Calculated properties

underdense amorphous InGaZnO4 of density 5.24 g/cm³, O atom (bonded to 2 In and 1 Ga; 2.94 Å from the defect) at an O vacancy holding two H (charge 0; as two H on metals; the missing O was bonded to 2 In and 2 Zn; nearest metals In at 1.9 Å, In at 2.2 Å, Zn at 2.3 Å, Zn at 2.3 Å and Ga at 3.4 Å); HSE06 on r2SCAN geometries (remark: such values missed their lab check; a learned potential made the glass); electric quadrupole coupling constant C_Q of the O-17 nucleus 5.15 MHz